DFT results

When tetragonal Cu$_{2}$Se [P42$_{1}$2] is calculated with HSE06, the computed band-gap energy is 0.17 eV. In the lab, Cu2Se (phase not stated) shows a band gap of 1.2 eV (possibly direct). When orthorhombic Cu$_{3}$O$_{8}$Pb$_{2}$Sr$_{2}$Y [Pmna] is calculated with HSE06, the computed band-gap energy is 2.43 eV. When triclinic Cl$_{4}$CsHg$_{2}$ [P$\bar{1}$] is calculated with r2SCAN+rVV10, the computed band-gap energy is 2.67 eV. We ran r2SCAN on cubic AlGaLaY [F$\bar{4}$3m] and found that its computed band-gap energy is 0.00 eV. When K2Zn2(SO4)3 [P213] is calculated with HSE06, the computed band-gap energy is 6.85 eV. When Zn6O(BO3)3(OH) [R3c] is calculated with r2SCAN, the computed band-gap energy is 3.36 eV. When tetragonal FK$_{2}$O$_{10}$ScSi$_{4}$ [I4/m] is calculated with r2SCAN, the computed band-gap energy is 5.42 eV. When tetragonal Be$_{2}$CuPd$_{3}$ [P4/mmm] is calculated with r2SCAN, the computed band-gap energy is 0.00 eV.